{"compound": "AuAl2", "space_group": "Fm-3m, cubic", "system": "vacancy-mediated migration of potassium, on Al's site, paired with a vacancy of Al", "method": "DFT (r2SCAN)", "Q_Bader(K), lowest-energy state [e]": 0.70, "local magnetic moment on K in the most stable configuration [Bohr magnetons]": 0, "relaxation volume Ω_rel of the lowest-energy state [Å^3]": 14.1, "nearest potassium-gold separation in the lowest-energy state [Å]": 2.72, "nearest potassium-aluminum separation in the lowest-energy state [Å]": 3.43}
{"compound": "Ta4N5", "space_group": "I4/m, tetragonal", "system": "potassium substituting for tantalum", "method": "DFT (r2SCAN)", "partial charge on potassium from Bader analysis [e]": 0.63, "local magnetic moment on K [Bohr magnetons]": 0, "relaxation volume [Å^3]": 9.8, "d_min(K-N) [Å]": 2.32, "d_min(K-Ta) [Å]": 2.97}
{"compound": "VN", "space_group": "P-6m2", "system": "K on V's site", "method": "DFT (r2SCAN)", "remark": "a structure wasn't relaxed in its final electronic state", "partial charge on potassium from Bader analysis [e]": 0.56, "local magnetic moment on K [Bohr magnetons]": 0.04, "relaxation volume [Å^3]": 11.6, "d_min(K-N) [Å]": 2.26, "d_min(K-V) [Å]": 2.66}
{"compound": "OsAl", "space_group": "Pm-3m, cubic", "system": "potassium substituting for osmium", "method": "DFT (r2SCAN)", "partial charge on potassium from Bader analysis [e]": 0.46, "local magnetic moment on K [Bohr magnetons]": 0, "relaxation volume [Å^3]": 13.7, "d_min(K-Al) [Å]": 2.79, "d_min(K-Os) [Å]": 3.03}
{"compound": "NbSi2", "space_group": "P6222, hexagonal", "system": "vacancy-mediated migration of potassium, on Si's site, paired with a vacancy of Si", "method": "DFT (r2SCAN)", "Bader charge on K at the saddle point [e]": 0.48, "m_K at the TS [Bohr magnetons]": 0, "relaxation volume at the saddle point [Å^3]": 14.4, "minimum K-Nb distance at the transition state [Å]": 2.70, "minimum K-Si distance at the transition state [Å]": 2.77}